DFT (r2SCAN) gives Si-doped Σ7 (321)[-111] symmetric tilt grain boundary in fcc Ir (Ir-site substitution at the loosest site, GB area per solute 0.83 nm²) (remark: this method missed its lab check) a dopant or impurity segregation energy, bulk Ir substitutional site as zero (negative if trapped) of -0.77 eV.